{"formula": "rutile GeO2", "sg": "P42/mnm", "case": "N on O's site next to interstitial H, charge 0, Cs symmetry, local vibrational mode: the 2nd highest of 3, a bend or wag of H across its bond to N", "xc": "r2SCAN meta-GGA", "isotope shift of the harmonic wavenumber (D in place of the defect's H) [cm-1]": -360.3, "harmonic H/D wavenumber ratio (D in place of the defect's H)": 1.363, "isotope shift of the harmonic wavenumber (¹⁵N in place of ¹⁴N at the defect's N) [cm-1]": -1.4}
{"formula": "MgO", "sg": "Fm-3m", "case": "N on O's site next to Na on Mg's site, charge +4, Cs symmetry, local vibrational mode: the 3rd highest of 3", "xc": "r2SCAN meta-GGA", "remark": "its lab check passed, but had no case like this", "isotope shift of the harmonic wavenumber (¹⁵N in place of ¹⁴N at the defect's N) [cm-1]": -13.9}
{"formula": "monoclinic ZrO2", "sg": "P21/c", "case": "N on O's site next to Y on Zr's site, charge +4, at a 3-fold site of O, C1 symmetry, local vibrational mode: the 3rd highest of 3", "xc": "r2SCAN meta-GGA", "remark": "its lab check passed, but had no case like this; the structure may be metastable in r2SCAN", "isotope shift of the harmonic wavenumber (¹⁵N in place of ¹⁴N at the defect's N) [cm-1]": -4.6}
{"formula": "ZB GaAs", "case": "(V_{Ga} + B_{Ga}) complex, charge -1, Cs symmetry, local vibrational mode: the highest of 3, mainly a stretch of As-B", "xc": "r2SCAN meta-GGA", "isotope shift of the harmonic wavenumber (¹⁰B in place of ¹¹B at the defect's B) [cm-1]": 22.7}
{"formula": "2H-WSe₂", "case": "(Ta_{W} + N_{Se}) complex, 2H polytype, at the measured lattice, charge 0, Cs symmetry, local vibrational mode: the highest of 4", "xc": "r2SCAN meta-GGA", "isotope shift of the harmonic wavenumber (¹⁵N in place of ¹⁴N at the defect's N) [cm-1]": -20.1}
{"formula": "wurtzite GaN", "sg": "P6₃mc, #186", "case": "(Li_{Ga} + B_{Ga}) complex, charge -1, C1 symmetry, local vibrational mode: the 9th highest of 9, in a phonon gap", "xc": "r2SCAN meta-GGA", "remark": "its lab check passed, but had no case like this", "isotope shift of the harmonic wavenumber (¹⁰B in place of ¹¹B at the defect's B) [cm-1]": 1.7, "isotope shift of the harmonic wavenumber (⁶Li in place of ⁷Li at the defect's Li) [cm-1]": 6.6, "isotope shift of the harmonic wavenumber (¹⁵N in place of ¹⁴N at an N 1.60 Å from the defect's B) [cm-1]": -4.9}
{"formula": "HfZrO₄", "sg": "Pc, #7", "case": "(Oᵢ + Si_{Hf}) complex, polar orthorhombic phase, Hf and Zr in alternate (001) planes, charge +2, at a 4-fold site of O, C1 symmetry, local vibrational mode: the 3rd highest of 5, mainly a stretch of O-O", "xc": "r2SCAN meta-GGA", "remark": "its lab check passed, but had no case like this", "isotope shift of the harmonic wavenumber (¹⁸O in place of ¹⁶O at both of the defect's O) [cm-1]": -24.7, "isotope shift of the harmonic wavenumber (¹⁸O in place of ¹⁶O at an O 1.47 Å from the defect's O) [cm-1]": -24.6}
{"formula": "2H-MoS₂", "case": "(Re_{Mo} + C_{S}) complex, 2H polytype, at the measured lattice, charge -1, Cs symmetry, local vibrational mode: the highest of 3, mainly a stretch of Re-C", "xc": "r2SCAN meta-GGA", "isotope shift of the harmonic wavenumber (¹³C in place of ¹²C at the defect's C) [cm-1]": -23.5}
{"formula": "wurtzite ZnO", "case": "(Cu_{Zn} + Al_{Zn}) complex, charge 0, C1 symmetry, local vibrational mode: the 2nd highest of 7, mainly a stretch of O-Al", "xc": "r2SCAN meta-GGA", "remark": "its lab check passed, but had no case like this; the structure may be metastable in r2SCAN", "isotope shift of the harmonic wavenumber (¹⁸O in place of ¹⁶O at an O 1.79 Å from the defect's Al) [cm-1]": -9.6}
{"formula": "bixbyite In₂O₃", "sg": "Ia3̄, #206", "case": "(Oᵢ + W_{In}) complex, charge +1, C1 symmetry, local vibrational mode: the 2nd highest of 5", "xc": "r2SCAN meta-GGA", "remark": "its lab check passed, but had no case like this", "isotope shift of the harmonic wavenumber (¹⁸O in place of ¹⁶O at the defect's O) [cm-1]": -10.3, "isotope shift of the harmonic wavenumber (¹⁸O in place of ¹⁶O at an O 2.39 Å from the defect's O) [cm-1]": -17.3}
{"formula": "ferroelectric orthorhombic HfO₂", "case": "(Hᵢ + Y_{Hf}) complex, charge -2, C1 symmetry, local vibrational mode: the 2nd highest of 3", "xc": "r2SCAN meta-GGA", "isotope shift of the harmonic wavenumber (D in place of the defect's H) [cm-1]": -336.8, "harmonic H/D wavenumber ratio (D in place of the defect's H)": 1.373}
{"formula": "C-type Y₂O₃", "case": "(V_{O} + Si_{Y}) complex, charge +1, C1 symmetry, local vibrational mode: the 2nd highest of 3", "xc": "r2SCAN meta-GGA", "remark": "its lab check passed, but had no case like this", "isotope shift of the harmonic wavenumber (³⁰Si in place of ²⁸Si at the defect's Si) [cm-1]": -4.4}
{"formula": "zinc-blende SiGe", "sg": "F4̄3m, #216", "case": "(Oᵢ + Ga_{Si}) complex, an ordered alloy, charge -1, Cs symmetry, local vibrational mode: the highest of 3, mainly a stretch of Si-O", "xc": "r2SCAN meta-GGA", "isotope shift of the harmonic wavenumber (¹⁸O in place of ¹⁶O at the defect's O) [cm-1]": -43.3, "isotope shift of the harmonic wavenumber (³⁰Si in place of ²⁸Si at a Si 1.61 Å from the defect's O) [cm-1]": -7.6}
{"formula": "hexagonal La₂O₃", "case": "(F_{O} + Al_{La}) complex, charge +1, at a 6-fold site of O, Cs symmetry, local vibrational mode: the highest of 4, mainly a stretch of O-Al", "xc": "r2SCAN meta-GGA", "remark": "its lab check passed, but had no case like this", "isotope shift of the harmonic wavenumber (¹⁸O in place of ¹⁶O at an O 1.80 Å from the defect's Al) [cm-1]": -6.6}
{"formula": "4H-SiC", "sg": "P63mc", "case": "Mg on Si's site next to interstitial O, 4H polytype, charge -1, Cs symmetry, local vibrational mode: the highest of 2, mainly a stretch of C-O", "xc": "r2SCAN meta-GGA", "isotope shift of the harmonic wavenumber (¹⁸O in place of ¹⁶O at the defect's O) [cm-1]": -33.8, "isotope shift of the harmonic wavenumber (¹³C in place of ¹²C at a C 1.36 Å from the defect's O) [cm-1]": -24.5}
{"formula": "α-Ge", "case": "(S_{Ge} + As_{Ge}) complex, at the measured lattice, charge +1, C3v symmetry, local vibrational mode: the only one, 2-fold degenerate", "xc": "r2SCAN meta-GGA", "isotope shift of the harmonic wavenumber (³⁴S in place of ³²S at the defect's S) [cm-1]": -5.8}
{"formula": "zinc-blende InP", "case": "(O_{P} + Be_{In}) complex, charge 0, C3v symmetry, local vibrational mode: the 2nd highest of 8, 2-fold degenerate", "xc": "r2SCAN meta-GGA", "isotope shift of the harmonic wavenumber (¹⁸O in place of ¹⁶O at the defect's O) [cm-1]": -21.5}
{"formula": "zinc-blende AlAs", "sg": "F-43m", "case": "C on As's site next to interstitial H, charge -2, C2v symmetry, local vibrational mode: the 6th highest of 14", "xc": "r2SCAN meta-GGA", "isotope shift of the harmonic wavenumber (¹³C in place of ¹²C at the defect's C) [cm-1]": -16.6}
{"formula": "CuAu-I ordered InGaAs2", "sg": "P-4m2", "case": "vacancy of As next to interstitial H, In and Ga in alternate (001) planes (the real alloy is mostly random), charge +2, C2v symmetry, local vibrational mode: the highest of 3, an asymmetric In-H-In stretch", "xc": "r2SCAN meta-GGA", "remark": "the structure may be metastable in r2SCAN; rough, as the stretch pulls hard on its neighbours", "isotope shift of the harmonic wavenumber (D in place of the defect's H) [cm-1]": -275.8, "harmonic H/D wavenumber ratio (D in place of the defect's H)": 1.411}